According to r²SCAN+rVV10, the etch step (*O)Si(OH)3 + H2O(g) → *OH + Si(OH)4(g) (H2O breaking the last Si-O back bond; once the site has reacted with 2 H2O) on amorphous SiO2 with 4.1 OH per nm² (at the Si that starts bonded to O at 1.61, O at 1.61, O at 1.63 and O at 1.65 Å, whose 1.63 Å bond breaks, 1.45 nm² cell) (remark: one patch of a glass that a learned potential made; one site of one small amorphous model; the surface is metastable, as it has a lower form) has a new O-H bond length in the product of 0.96 Å.